Simulation summary

We ran r2SCAN+U on SrCoO2F (space group P2_1/c, #14) and found that its net magnetization is 0.0 Bohr magnetons per atom. We ran r2SCAN+U on Ni2TaO4 (nickel tantalum oxide) (space group P2/m, #10) and found that its net magnetization is 0.0 Bohr magnetons per atom. When Cs5Ge2TeS6 (space group P2_1/c, #14) is calculated with r2SCAN, the net magnetization is 0.0 Bohr magnetons per atom. We ran r2SCAN on Mg2Cr5C3 (magnesium chromium carbide) (space group R-3m, #166) (remark: the magnetic order is undecided) and found that its net magnetization is 0.2 Bohr magnetons per atom. We ran r2SCAN on Mn2Co intermetallic (space group I4/mmm, #139) and found that its net magnetization is 0.0 Bohr magnetons per atom. When ordered BiTe0.5Se2.5 (space group P-3m1, #164) is calculated with r2SCAN+rVV10, the net magnetization is 0.0 Bohr magnetons per atom. When Ta2V intermetallic (space group Cmmm, #65) is calculated with r2SCAN+rVV10 (remark: the magnetic order is undecided), the net magnetization is 0.0 Bohr magnetons per atom. We ran r2SCAN on ScNiIr5SnB (space group Imm2, #44) and found that its net magnetization is 0.1 Bohr magnetons per atom. We ran r2SCAN on Zr2Cr3Si5 (zirconium chromium silicide) (space group P-4m2, #115) and found that its net magnetization is 0.0 Bohr magnetons per atom. We ran r2SCAN+rVV10 on Hg2ZnTe3 (mercury zinc telluride) (space group Cc, #9) and found that its net magnetization is 0.0 Bohr magnetons per atom. We ran r2SCAN on Fe4Rh3Ir9 (space group P4/mmm) and found that its net magnetization is 0.0 Bohr magnetons per atom. When Tl2CuF6 (thallium copper fluoride) (space group I-4m2, #119) is calculated with HSE06, the net magnetization is 0.0 Bohr magnetons per atom.